At the LDA level, HfTiTe4 [Cmmm] shows a D(E) averaged from about 0.2 eV below to about 0.2 eV above E_F of 0.321 states/eV per atom.